Calculated properties

At the r2SCAN level, trigonal MnVWTe$_6$ [P3m1] (remark: the magnetic order is undecided) shows a maximum local moment m$_{max}$ of 3.48 μ_B, a saturation magnetization of 0.20 T, an absolute value of the spin polarization at E$_F$ of 75 % and a magnetic energy difference ΔE = E$_{other}$ − E$_{FM}$ (lowest-energy other order) of 0.0 meV per magnetic atom.
At the r2SCAN level, hexagonal Ti$_3$W$_2$B$_4$C$_3$ (10-14) [P-6m2] shows a surface energy per unit area of 2.80 J/m².
At the r²SCAN+rVV10 level, trigonal MnTi$_2$Se$_6$ [P-31m] shows a heat of formation of -1.08 eV per atom.
At the r2SCAN level, hexagonal CsRbAg$_2$(NO$_3$)$_2$F$_2$ (11-22) [P-6m2] shows a surface energy per unit area of 0.24 J/m².
According to r²SCAN+U, rhombohedral FePtInO$_5$ [R3m] has a heat of formation of -1.28 eV per atom.
According to r2SCAN, hexagonal LaRh [P6$_3$/mmc] has a density of 7.81 g/cm3, a cohesive energy of the solid of 5.36 eV per atom and a density of states at the Fermi energy of 0.424 per eV per atom.
At the r2SCAN level, tetragonal B$_2$S (101) [I4$_1$/amd] shows a surface energy per unit area of 1.78 J/m².
According to r2SCAN, Be2BCN [Pmmn] has a heat of formation of -0.47 eV per atom.
According to r2SCAN, cubic Sc$_2$W [Fd-3m] has a calculated energy gap of 0.00 eV.
At the r2SCAN level, orthorhombic SrTeF$_6$ [Fdd2] shows a heat of formation of -3.01 eV per atom.
According to r²SCAN+rVV10, triclinic GeTeSe$_4$ [P1] has a density of 4.91 g/cm3, a formation energy ΔE$_{cp}$ relative to the most competing phases of 29 meV/atom and a cohesive energy of the solid of 3.02 eV per atom.
At the r2SCAN level, LiO2 [R-3m] (remark: the magnetic order is undecided) shows a maximum local moment m$_{max}$ of 0.33 μ_B, a saturation magnetization of 0.00 T, an absolute value of the spin polarization at E$_F$ of 0.00 % and a magnetic energy difference ΔE = E$_{other}$ − E$_{FM}$ (lowest-energy other order) of -2 meV per magnetic atom.
At the r2SCAN level, trigonal ZnSc$_2$GaZrN$_5$ [P3m1] shows a density of 5.46 g/cm3 and a cohesive energy of the solid of 5.65 eV per atom.
At the r2SCAN level, trigonal LaZrO$_2$ [P3] (remark: the magnetic order is undecided) shows a net magnetization of 0.03 μ_B/atom.
At the HSE06 with spin-orbit coupling level, cubic Pd$_3$Sc$_2$S$_6$ [Im-3m] shows a calculated energy gap of 2.42 eV.
At the r2SCAN level, orthorhombic Ba$_2$SnMo$_2$N$_4$ [Cmcm] (remark: the magnetic order is undecided) shows a maximum local moment m$_{max}$ of 0.21 μ_B, a saturation magnetization of 0.07 T, an absolute value of the spin polarization at E$_F$ of 8 % and a magnetic energy difference ΔE = E$_{other}$ − E$_{FM}$ (lowest-energy other order) of 1 meV per magnetic atom.